Compound & Symmetry & System & Theory & Remark & Result \\
\hline
ordered Al$_{0.5}$Ga$_{0.5}$N & P$\bar{3}$m1 & - & HSE & - & calculated minimum direct band gap 3.586 eV; median optical transition energy E$_{med}$ 9.768 eV \\
S$_3$Se$_3$Sn$_2$Zn$_4$ & Cm & - & HSE06@PBE & - & calculated minimum direct band gap 1.919 eV \\
AlAsGaP & Pmm2 & -2% equibiaxial strain in (001) & evGW@r²SCAN & - & calculated minimum direct band gap 2.365 eV \\
Al$_4$HgSb$_4$Te & R3m & - & HSE & - & calculated minimum direct band gap 1.637 eV \\
C$_4$H$_5$N$_3$O$_2$ & P1 & at 4 GPa & HSE06+D3 & - & calculated minimum direct band gap 2.974 eV \\
BiMgN$_4$SbZn & Pc & - & r²SCAN & doubtful: the k-points may have missed a band edge, or a crossing of bands & calculated minimum direct band gap 1.792 eV \\
MgSe$_3$Si & C2/c & - & HSE & - & calculated minimum direct band gap 2.481 eV \\
CdPb4S4Se & R3m & +1.5% uniaxial strain along [11-20] & HSE & - & calculated minimum direct band gap 1.024 eV \\
AuLa$_2$LiO$_2$S$_2$ & P$\bar{4}$m2 & - & HSE & - & calculated minimum direct band gap 2.439 eV; hole effective mass (harmonic mean over directions) 0.664 m₀ \\
BaPtS$_3$ & P6$_3$/mmc & - & evGW0@r²SCAN & - & calculated minimum direct band gap 2.098 eV \\
MgCdZn4Te6 & P3m1 & - & GW (G0W0 from HSE06) & - & calculated minimum direct band gap 2.304 eV \\
Ba$_3$Mg$_2$O$_{14}$Si$_4$Sr & Cm & - & TASK & - & calculated minimum direct band gap 7.352 eV \\